DFT results

We ran r²SCAN + spin-orbit coupling on C16H14F6N4O6S2Te2 [P-1] and found that its electronic band gap at the r2SCAN+SOC level is 1.48 eV.